Simulation summary

* FeGa<sub>2</sub>Al<sub>6</sub> (P-62m): HISS lowest optical phonon at the zone centre (negative if imaginary) 82.74 cm⁻¹
* MnCu<sub>2</sub>Al (Fm-3m), lattice fixed to that of MnNi<sub>2</sub>Al: MACE-MPA-0 (machine-learned potential) lowest optical phonon at the zone centre (negative if imaginary) 163.5 cm⁻¹
* RbSc<sub>2</sub>Cl<sub>7</sub> (Cmmm), (001) plane strained biaxially by +3%: PBEsol lowest optical phonon at the zone centre (negative if imaginary) 36.29 cm⁻¹, mean electronic relative permittivity 3.708, long-wavelength refractive index (mean over directions) 1.925
* La<sub>3</sub>ZnIn<sub>2</sub> (P4/mmm), ε<sub>biax</sub> = +2.25% in the (001) plane, all other strains zero: PBEsol lowest optical phonon at the zone centre (negative if imaginary) 57.39 cm⁻¹
* CsNCO (R3m): PBEsol lowest optical phonon at the zone centre (negative if imaginary) 93.13 cm⁻¹, mean electronic relative permittivity 2.145, long-wavelength refractive index (mean over directions) 1.465, birefringence (extraordinary less ordinary index) 0.200
* Au2POF5 (Imm2), on the lattice of Ag2POF5: HSE06 lowest optical phonon at the zone centre (negative if imaginary) -85.13 cm⁻¹
* zinc-blende InP, ε<sub>biax</sub> = +2% in the (110) plane, all other strains zero: GFN1-xTB (tight binding) lowest optical phonon at the zone centre (negative if imaginary) 308.2 cm⁻¹
* BaMgPdCd (R3m): r2SCAN lowest optical phonon at the zone centre (negative if imaginary) 59.20 cm⁻¹
* Cd2Zn2SeS3 (C2): HSE06 lowest optical phonon at the zone centre (negative if imaginary) 64.04 cm⁻¹
* Lu<sub>3</sub>ScSe<sub>3</sub>O<sub>4</sub> (Amm2): SevenNet-l3i5 (machine-learned potential) lowest optical phonon at the zone centre (negative if imaginary) 14.74 cm⁻¹
* GaAlPSb (P-4m2), at 6 GPa: PBEsol lowest optical phonon at the zone centre (negative if imaginary) 46.18 cm⁻¹, mean lattice thermal conductivity at 300 K 16.42 W/(m K), lattice thermal conductivity across the c axis at 300 K 19.05 W/(m K), lattice thermal conductivity along the c axis at 300 K 11.18 W/(m K), mean lattice thermal conductivity at 300 K with a single isotope of each element 16.73 W/(m K)
* MnHfF<sub>6</sub> (R-3), lattice fixed to that of MnTiF<sub>6</sub>: PBEsol lowest optical phonon at the zone centre (negative if imaginary) 95.44 cm⁻¹
* HfZr2O (Cmmm): r2SCAN lowest optical phonon at the zone centre (negative if imaginary) 122.2 cm⁻¹, electron-phonon coupling constant λ 0.324, electrons' mean free path at 300 K 7.367 nm
* ordered In<sub>0.5</sub>Al<sub>0.5</sub>Se (R3m): PET-OMAD-S (machine-learned potential) lowest optical phonon at the zone centre (negative if imaginary) 39.93 cm⁻¹
* CaCu4Sb2 (R-3m): MACE-MPA-0 (machine-learned potential) lowest optical phonon at the zone centre (negative if imaginary) 31.65 cm⁻¹
* Ga<sub>3</sub>AlAs<sub>3</sub>N (Pmm2), lattice fixed to that of Ga<sub>3</sub>AlP<sub>3</sub>N: PET-OMat-S (machine-learned potential) lowest optical phonon at the zone centre (negative if imaginary) 42.85 cm⁻¹